Simulation summary

Within MACE-MPA-0 (machine-learned potential), trigonal FeV2 (space group P-3m1, No. 164) (at 5 GPa) is found to have a volume per atom of 12.1 Å³/atom.
tetragonal NNbO2Sr (space group I4cm, No. 108) was studied in HSE, where its unit-cell parameter a equals 5.561 Å, its cell length c equals 8.640 Å, its density ρ equals 5.631 g/cm³ and its average nearest-neighbor distance equals 2.037 Å.
Within PET-OMAD-S (machine-learned potential), orthorhombic AlGa3N2P2 (space group Cmm2, No. 35) is found to have a K_0 of 117 GPa.
orthorhombic GaRuSc (space group Cmcm, No. 63) was studied in HSEsol, where its computed band gap equals 0.00 eV.
SrSe3 (space group Pc) was studied in r²SCAN (remark: doubtful), where its m_e* equals 0.39 mₑ.
33R-silicon carbide (+3% biaxial strain in the (0001) plane, other dimensions held) was studied in SG4, where its E_strained − E_unstrained equals 33.17 meV/atom and its mean in-plane stress (negative in compression) equals 16.25 GPa.
Within GGA-PBEsol, InNZr2 MAX phase (+1% biaxial strain in the (11-20) plane) (remark: without LO-TO splitting) is found to have a top zone-centre optical mode of 529 cm-1.
Within GGA-PBEsol, orthorhombic lutetium tantalate (space group Cmc21, No. 36) is found to have a hole eff. mass (directional harmonic avg.) of 1.867 mₑ, a G_VRH of 64.97 GPa, a modulus of elasticity (Hill average) of 162.2 GPa, a Poisson's ratio (Hill) of 0.248 and a polycrystalline longitudinal sound velocity of 4.651 km s⁻¹.